DFT results

formula & case & theory & remark & result \\
\hline
a-C:H (36 at.% H, C$_{96}$H$_{54}$) & one CH4 molecule, diffusion bottleneck in a single cell, its center 1.8 Å from the closest atom of the guest-free glass, closest contact d(H···H) = 1.66 Å & r2SCAN+rVV10 & not checked against measurements; the glass is a bond-switching model; a lower path may be missing & activation energy for permeation, from the gas phase to the top of the easiest path through the glass 1.84 eV; activation energy for diffusion, from the most stable site to the top of the easiest path through the glass 2.15 eV; ZPE correction to the activation energy of permeation 0.17 eV \\
densified vitreous SiO$_{2}$ & one triplet O2 molecule, at the limiting constriction of one model cell, a ring with 8 Si and 8 O, centered 1.65 Å from the closest atom of the gas-free glass, tightest contact O–O at 2.43 Å & r2SCAN+rVV10 & not checked against measurements; the glass is a bond-switching model; the search can miss sites where the gas takes an electron or reacts & activation energy for permeation, from the gas phase to the top of the easiest path through the glass 1.26 eV; activation energy for diffusion, from the most stable site to the top of the easiest path through the glass 1.51 eV; ZPE correction to the activation energy of permeation 0.06 eV \\
amorphous organosilicate dielectric (SiCOH) averaging 0.67 methyl groups per silicon atom (simulated as Si$_{27}$C$_{18}$O$_{45}$H$_{54}$) & one triplet O2 molecule, at one supercell's bottleneck, with a closest O–H contact of 2.43 Å and its centre 1.81 Å from the nearest atom of the empty host & r2SCAN on r2SCAN+rVV10 geometries & not checked against measurements; the glass is a bond-switching model; the search can miss sites where the gas takes an electron or reacts; what the saddle joins is unconfirmed; the top is approximate, as no saddle converged & activation energy for permeation, from the gas phase to the top of the easiest path through the glass 0.32 eV; activation energy for diffusion, from the most stable site to the top of the easiest path through the glass 0.41 eV \\
a-SiOC (9 at.% C, H-free, Si$_{42}$C$_{10}$O$_{64}$ supercell) & one Xe atom, diffusion bottleneck of a single cell, in an Si10C1O9 ring, centered 2 Å from the closest atom of the guest-free glass, closest contact d(Xe–O) = 2.75 Å & r2SCAN on r2SCAN+rVV10 geometries & not checked against measurements; the glass is a bond-switching model & activation energy for permeation, from the gas phase to the top of the easiest path through the glass 2.42 eV; activation energy for diffusion, from the most stable site to the top of the easiest path through the glass 2.49 eV \\
hydrogenated amorphous silicon carbide (a-SiC:H, 42 at.% H, Si$_{40}$C$_{44}$H$_{60}$ cell) & one Ne atom & PBE0-D3(BJ) on r2SCAN+rVV10 geometries & not checked against measurements; the glass is a bond-switching model & activation energy for permeation, from the gas phase to the top of the easiest path through the glass (median of 5 cells) 0.89 eV; overall diffusion barrier along the optimal minimum-energy path (MEP) through the glass, referenced to the lowest-energy site (5-cell median) 0.92 eV \\
organosilicate glass (SiCOH) with CH3/Si = 1 (Si$_{22}$C$_{22}$O$_{33}$H$_{66}$ model) & one HF molecule, at one supercell's bottleneck, with a closest H–O contact of 1.57 Å and its centre 0.51 Å from the nearest atom of the empty host & PBE0-D3(BJ) on r2SCAN+rVV10 geometries & not checked against measurements; the glass is a bond-switching model; a lower path may be missing & activation energy for permeation, from the gas phase to the top of the easiest path through the glass -0.09 eV; activation energy for diffusion, from the most stable site to the top of the easiest path through the glass 0.42 eV \\
amorphous Si$_{28}$B$_{24}$N$_{54}$C$_{8}$H$_{10}$ cell representing SiBCN with 8 at.% H & one He atom, bottleneck in one cell, ring of 8 Si + 3 B + 11 N, center 1.95 Å from the closest atom of the pristine glass, closest contact d(He–H) = 1.99 Å & rev-vdW-DF2 on r2SCAN+rVV10 geometries & not checked against measurements; the glass is a bond-switching model & activation energy for permeation, from the gas phase to the top of the easiest path through the glass 0.29 eV; activation energy for diffusion, from the most stable site to the top of the easiest path through the glass 0.35 eV \\
organosilicate glass (SiCOH) with CH2 as a quarter of its bridges (modelled as Si32C16O48H32) & one Kr atom, at one cell's bottleneck, in a ring of 10 Si, 3 C and 7 O atoms, centred 1.6 Å from the nearest atom of the undisturbed glass, closest contact Kr to H 2.42 Å & r2SCAN on r2SCAN+rVV10 geometries & not checked against measurements; the glass is a bond-switching model & activation energy for permeation, from the gas phase to the top of the easiest path through the glass 1.74 eV; activation energy for diffusion, from the most stable site to the top of the easiest path through the glass 1.81 eV \\
borophosphosilicate glass (BPSG) with 3 B and 2 P atoms per 14 Si atoms (Si$_{28}$B$_{6}$P$_{4}$O$_{75}$ cell) & one H2O molecule, in the ring of 5 Si, 1 B, 1 P and 7 O atoms forming one cell's bottleneck, centered 2.12 Å from the closest atom of the undeformed glass, with a closest contact of 1.91 Å between H and O & rev-vdW-DF2 on r2SCAN+rVV10 geometries & not checked against measurements; the glass is a bond-switching model; a lower path may be missing & activation energy for permeation, from the gas phase to the top of the easiest path through the glass 0.11 eV; activation energy for diffusion, from the most stable site to the top of the easiest path through the glass 0.67 eV \\
fluorosilicate glass (SiOF) with 7% F (modelled as Si36F8O68) & one Ne atom, at one cell's bottleneck, in a ring of 8 Si and 8 O atoms, centred 2.38 Å from the nearest atom of the undisturbed glass, closest contact Ne to O 2.58 Å & r2SCAN on r2SCAN+rVV10 geometries & not checked against measurements; the glass is a bond-switching model & activation energy for permeation, from the gas phase to the top of the easiest path through the glass 0.15 eV; activation energy for diffusion, from the most stable site to the top of the easiest path through the glass 0.20 eV \\
Si$_{30}$B$_{8}$O$_{72}$ model of borosilicate glass with four B for every 15 Si & one Ar atom, one simulation cell's bottleneck, Si7B3O10 ring, centered 2.34 Å from the closest atom of the pristine glass, closest contact Ar···B = 2.71 Å & PBE0-D3(BJ) on r2SCAN+rVV10 geometries & not checked against measurements; the glass is a bond-switching model & activation energy for permeation, from the gas phase to the top of the easiest path through the glass 0.53 eV; activation energy for diffusion, from the most stable site to the top of the easiest path through the glass 0.80 eV \\
hydrogenated silicon nitride glass (SiN:H, H atomic fraction 20%) represented by Si$_{44}$N$_{62}$H$_{26}$ & one H2 molecule, at the migration bottleneck of one glass model, inside a ring with 8 Si and 8 N members, centred 1.86 Å from the nearest atom before gas insertion, tightest contact 1.91 Å from guest H to host N & r2SCAN on r2SCAN+rVV10 geometries & not checked against measurements; the glass is a bond-switching model & activation energy for permeation, from the gas phase to the top of the easiest path through the glass 1.02 eV; activation energy for diffusion, from the most stable site to the top of the easiest path through the glass 0.90 eV \\
amorphous-phase ZrO$_{2}$ & one Ne atom, at the migration bottleneck of one glass model, inside a ring with 4 Zr and 4 O members, centred 0.75 Å from the nearest atom before gas insertion, tightest contact 2.28 Å from guest Ne to host O & r2SCAN+rVV10 & not checked against measurements; a learned potential made the glass; bonds of the glass change & activation energy for permeation, from the gas phase to the top of the easiest path through the glass 2.79 eV; activation energy for diffusion, from the most stable site to the top of the easiest path through the glass 2.48 eV; ZPE correction to the activation energy of permeation 0.04 eV \\
Si$_{32}$P$_{4}$O$_{74}$ supercell representing PSG with Si/P = 8 & one He atom & rev-vdW-DF2 on r2SCAN+rVV10 geometries & not checked against measurements; the glass is a bond-switching model & activation energy for permeation, from the gas phase to the top of the easiest path through the glass (median of 5 cells) 0.26 eV; overall diffusion barrier along the optimal minimum-energy path (MEP) through the glass, referenced to the lowest-energy site (5-cell median) 0.31 eV \\
amorphous SiO2 with one OH group to six Si (modelled as Si36O75H6) & one H2O molecule, at one cell's bottleneck, in a ring of 7 Si and 7 O atoms, centred 1.8 Å from the nearest atom of the undisturbed glass, closest contact H to O 1.76 Å & r2SCAN+rVV10 & not checked against measurements; the glass is a bond-switching model; a lower path may be missing & activation energy for permeation, from the gas phase to the top of the easiest path through the glass 0.52 eV; activation energy for diffusion, from the most stable site to the top of the easiest path through the glass 1.27 eV; ZPE correction to the activation energy of permeation 0.14 eV \\
amorphous-phase Si$_{4}$O$_{5}$N$_{2}$ & one NH3 molecule, at one cell's bottleneck, in a ring of 7 Si, 2 N and 5 O atoms, centred 1.79 Å from the nearest atom of the undisturbed glass, closest contact N to Si 1.80 Å & rev-vdW-DF2 on r2SCAN+rVV10 geometries & not checked against measurements; a learned potential made the glass; bonds of the glass change & activation energy for permeation, from the gas phase to the top of the easiest path through the glass 1.12 eV; activation energy for diffusion, from the most stable site to the top of the easiest path through the glass 2.18 eV \\
amorphous-phase Ta$_{2}$O$_{5}$ & one N2 molecule, at the migration bottleneck of one glass model, inside a ring with 5 Ta and 5 O members, centred 1.58 Å from the nearest atom before gas insertion, tightest contact 2.21 Å from guest N to host O & rev-vdW-DF2 on r2SCAN+rVV10 geometries & not checked against measurements; a learned potential made the glass; bonds of the glass change & activation energy for permeation, from the gas phase to the top of the easiest path through the glass 3.89 eV; activation energy for diffusion, from the most stable site to the top of the easiest path through the glass 3.05 eV \\
hydrogenated a-SiCN containing 21 atom % H (Si$_{46}$N$_{32}$C$_{26}$H$_{28}$ supercell) & one Xe atom, bottleneck in one cell, ring of 6 Si + 3 C + 3 N, center 1 Å from the closest atom of the pristine glass, closest contact d(Xe–H) = 2.07 Å & r2SCAN+rVV10 & not checked against measurements; the glass is a bond-switching model & activation energy for permeation, from the gas phase to the top of the easiest path through the glass 7.48 eV; activation energy for diffusion, from the most stable site to the top of the easiest path through the glass 7.18 eV; ZPE correction to the activation energy of permeation 0.02 eV \\
amorphous-phase Al$_{2}$SiO$_{5}$ & one Ar atom, at the migration bottleneck of one glass model, inside a ring with 5 Al and 5 O members, centred 1.04 Å from the nearest atom before gas insertion, tightest contact 2.46 Å from guest Ar to host O & rev-vdW-DF2 on r2SCAN+rVV10 geometries & not checked against measurements; a learned potential made the glass; bonds of the glass change & activation energy for permeation, from the gas phase to the top of the easiest path through the glass 4.26 eV; activation energy for diffusion, from the most stable site to the top of the easiest path through the glass 3.45 eV \\
amorphous-phase Si$_{3}$N$_{4}$ & one Ne atom, bottleneck in one glass cell, ring composition 5 Si + 5 N, center-to-nearest-atom distance 1.28 Å in the unperturbed host, shortest contact r(Ne···Si) = 2.08 Å & r2SCAN on r2SCAN+rVV10 geometries & not checked against measurements; a learned potential made the glass; bonds of the glass change & activation energy for permeation, from the gas phase to the top of the easiest path through the glass 4.60 eV; activation energy for diffusion, from the most stable site to the top of the easiest path through the glass 4.38 eV \\
amorphous sp²-bonded BN & one He atom, at one cell's bottleneck, in a ring of 9 B and 9 N atoms, centred 2.19 Å from the nearest atom of the undisturbed glass, closest contact He to N 2.30 Å & PBE0-D3(BJ) on r2SCAN+rVV10 geometries & not checked against measurements; the glass is a bond-switching model & activation energy for permeation, from the gas phase to the top of the easiest path through the glass 0.30 eV; activation energy for diffusion, from the most stable site to the top of the easiest path through the glass 0.34 eV \\
amorphous-phase HfSiO$_{4}$ & one triplet O2 molecule & rev-vdW-DF2 on r2SCAN+rVV10 geometries & not checked against measurements; a learned potential made the glass; the search can miss sites where the gas takes an electron or reacts; in some cells the energy may include a settling of the glass & activation energy for permeation, from the gas phase to the top of the easiest path through the glass (median of 5 cells) 1.50 eV; overall diffusion barrier along the optimal minimum-energy path (MEP) through the glass, referenced to the lowest-energy site (5-cell median) 1.53 eV \\
amorphous-phase Si$_{2}$N$_{2}$O & one N2 molecule, at one cell's bottleneck, in a ring of 6 Si, 5 N and 1 O atoms, centred 1.83 Å from the nearest atom of the undisturbed glass, closest contact N to N 2.33 Å & rev-vdW-DF2 on r2SCAN+rVV10 geometries & not checked against measurements; a learned potential made the glass; for the intact gas, which may also react with the glass & activation energy for permeation, from the gas phase to the top of the easiest path through the glass 3.82 eV; activation energy for diffusion, from the most stable site to the top of the easiest path through the glass 2.91 eV \\
amorphous-phase Al$_{2}$O$_{3}$ & one Kr atom, bottleneck in one glass cell, ring composition 6 Al + 6 O, center-to-nearest-atom distance 1.17 Å in the unperturbed host, shortest contact r(Kr···Al) = 2.39 Å & r2SCAN on r2SCAN+rVV10 geometries & not checked against measurements; a learned potential made the glass; bonds of the glass change; a lower path may be missing & activation energy for permeation, from the gas phase to the top of the easiest path through the glass 7.65 eV; activation energy for diffusion, from the most stable site to the top of the easiest path through the glass 6.07 eV \\